First-principles data

The etch step (*O)3Si(OH) + H2O(g) → (*O)2Si(OH)2 + *OH (H2O breaking the Si-O back bond) on amorphous SiO2 surface with an OH density of 4.1 nm⁻² (initial d(Si–O) = 1.59, 1.61, 1.64, 1.65 Å at one Si site, 1.45 nm² supercell) was studied in r2SCAN+rVV10 (remark: not checked against measurements; one patch of a glass that a learned potential made; one site of one small amorphous model; the surface is metastable, as it has a lower form), where its adsorption energy before reaction (negative if bound) equals -0.75 eV, its reaction energy from the separated reactants to the product equals -1.12 eV and its ΔE (separated reactants → product, best site) equals -1.27 eV.
The reaction O-H* + BCl3 → O-BCl2* + HCl (first ligand exchange) on hydroxyl-terminated α-Al2O3(0001), 15.3 bridging OH per nm² (1.37 nm² surface cell) was studied in ωB97M-V//r2SCAN+rVV10 (remark: not checked against measurements), where its adsorption energy before reaction (negative if bound) equals -1.53 eV.
The reaction PH3(g) → PH2* + H* (dissociative adsorption) at two bonded surface atoms (bare Si and bare Si) on otherwise H-passivated Si(110) surface (1.25 nm² surface cell) was studied in HSE06-D3(BJ)//r2SCAN+rVV10 (remark: not checked against measurements), where its adsorption energy before reaction (negative if bound) equals -1.24 eV and its reaction energy relative to the separated reactants equals -2.51 eV.
Within RPBE//r2SCAN+rVV10, the etch step (*Ge)(*GeH)2GeH + HBr(g) → (*Ge)(*GeH)GeHBr + *GeH2 (HBr breaking the Ge-Ge chain bond) on hydrogen-terminated germanium (110) with one Ge-H bond per top-layer atom (1.36 nm² surface cell) (remark: not checked against measurements) is found to have a reactant adsorption energy (negative if bound) of 0.04 eV and a reaction energy from separated reactants to product of 0.85 eV.
The reaction SiH4(g) → SiH3* + H* (dissociative adsorption) at neighbouring atoms of two dimers in one row (bare Ge and bare Ge) on clean Si(001)-2×1 (2.36 nm² cell) was studied in RPBE//r2SCAN+rVV10 (remark: not checked against measurements), where its adsorption energy before reaction (negative if bound) equals 0.19 eV.
The etch step (*NH)2(*O)SiF + HF(g) → (*NH)2SiF2 + *OH (HF breaking the Si-O back bond) on amorphous Si2N2O terminated with 1.7 NH2, 3.4 OH and 3.4 NH groups per nm² (site: Si, initial bonds (Å): F 1.59, O 1.64, N 1.69, N 1.71, bond broken: 1.64 Å, cell area: 1.18 nm²) was studied in HSE06-D3(BJ)//r2SCAN+rVV10 (remark: not checked against measurements; one patch of a glass that a learned potential made; one site of one small amorphous model; the surface is metastable, as it has a lower form), where its reactant adsorption energy (negative if bound) equals -0.40 eV and its reaction energy ΔE at the best site identified (product minus isolated reactants) equals -0.71 eV.
Within HSE06-D3(BJ)//r2SCAN+rVV10, the reaction NH3(g) → NH2* + H* (dissociative adsorption; NH2 goes to the Ga atom and H to the N atom) at two bonded surface atoms (bare Ga and bare N) on clean Al0.25Ga0.75N(10-10) (1.29 nm² cell) (remark: not checked against measurements; one random arrangement of the alloy; the adsorbed state is at another site) is found to have an adsorption energy before reaction (negative if bound) of -1.99 eV.
Within rev-vdW-DF2//r2SCAN+rVV10, the etch step (*N)2(*NH)Si(CF3) + HCl(g) → (*N)2(*NH)SiCl + CHF3(g) (HCl replacing CF3) on (0001) surface of β-Si3N4 terminated by NH2 (6.0 nm⁻²) and NH (6.0 nm⁻²) (1.50 nm² surface cell) (remark: not checked against measurements) is found to have a reactant adsorption energy (negative if bound) of -0.20 eV, a reaction energy from separated reactants to separated products of -1.15 eV, a reaction energy from separated reactants to adsorbed products of -1.48 eV and a desorption energy of the gas-phase product of 0.33 eV.
Within ωB97M-V//r2SCAN+rVV10, the reaction HfCl4 → HfCl3* + Cl* (dissociative adsorption) on clean wurtzite ZnO(10-10) surface (1.34 nm² surface cell) (remark: not checked against measurements) is found to have an adsorption energy before reaction (negative if bound) of -4.22 eV and a reaction energy relative to the separated reactants of -3.97 eV.
Within rev-vdW-DF2//r2SCAN+rVV10, the ligand transfer O* + SOCl2 → O-SOCl* + Cl*, which hands Cl to a top Cu atom (originally bonded to 1 O) on clean Cu2O(111) surface (1.24 nm² surface cell) (remark: not checked against measurements) is found to have an adsorption energy before reaction (negative if bound) of -0.83 eV and a reaction energy from the separated reactants to the product of -2.42 eV.
The etch step *Hf + *OH + HF(g) → *Hf-F + H2O(g) (HF turning OH into H2O; once the site has reacted with 1 HF) on bare amorphous HfO2 surface (1.19 nm² surface cell) was studied in RPBE//r2SCAN+rVV10 (remark: not checked against measurements; one patch of a glass that a learned potential made), where its adsorption energy before reaction (negative if bound) equals -0.14 eV, its reaction energy from the separated reactants to the separated products equals -0.18 eV, its reaction energy from the separated reactants to the adsorbed products, before desorption equals -0.28 eV and its E_des of the gaseous product equals 0.10 eV.
The reaction Al(CH3)3(g) → Al(CH3)2* + CH3* (dissociative adsorption; Al(CH3)2 goes to the N atom and CH3 to the Al atom) at two bonded surface atoms (bare Al and bare N) on clean AlN(11-20) (1.07 nm² cell) was studied in RPBE//r2SCAN+rVV10 (remark: not checked against measurements), where its adsorption energy before reaction (negative if bound) equals -1.46 eV.